Si2GeC in P-4m2 by DFT-PBEsol (remark: doubtful) -> ΔH_mix relative to Ge3C (P-4m2) and Si3C (P-4m2) -39.81 meV atom⁻¹